Computed values

According to r2SCAN+rVV10, Mg-site Ni (NiMg) in MgZnSe2 (space group #115) (ordered alloy) has a Bader charge of the Ni atom in charge state +1 of 0.73 e, a Bader charge of the Ni atom in charge state 0 of 0.73 e and a Bader charge of the Ni atom in charge state -1 of 0.45 e.